| crystal | symmetry | system | method | remark | valence band maximum below the vacuum level [eV] |
|---|---|---|---|---|---|
| boehmite (HAlO₂) | Cmc2₁ | atomically thin sheet, 3 layers thick | HSE06@PBE | - | 7.05 |
| monoclinic MoSSe | Pm | atomically thin sheet, 1-layer-thick film | LDA | doubtful | 6.12 |
| monoclinic ordered Sb₂S₁.₅Te₁.₅ | Cm | atomically thin sheet, 1-layer-thick film | revPBE+D3 | doubtful | 5.65 |
| trigonal ordered Sc₀.₅In₀.₂₅Al₀.₂₅N (112̄0) | P3m1 | t_film = 6.9 Å | GGA-PBE | - | 4.46 |
| monoclinic ordered Hf₀.₅Ti₀.₅S₂ | P2/m | atomically thin sheet, 1-layer-thick film | optB88-vdW | - | 6.38 |
| trigonal Sn₂SiGe₃ (112̄0) | P3m1 | d_slab = 8.4 Å, hydrogen termination | LDA | - | 4.42 |
| orthorhombic ZrO₂ (100) | Pca2₁ | t_film = 5.3 Å | GGA-PBE | doubtful: a label or description may not fit the structure that was computed | 7.06 |
| BiSbS3 | C2/m | sheet, 1 layer | PBE+D3 | - | 6.02 |
| 2H-WTe₂ | - | atomically thin sheet, 1-layer-thick film | rSCAN | - | 4.86 |
| rhombohedral NiBr₂ | R3̄m | atomically thin sheet, 3 layers thick | r²SCAN+rVV10 | - | 6.59 |
| cubic BN (110) | F4̄3m | t_film = 7.6 Å | GGA-PBEsol | - | 6.62 |
| orthorhombic GaVS₄ (110) | Cmcm | t_film = 16.9 Å | GGA-PBEsol | - | 4.44 |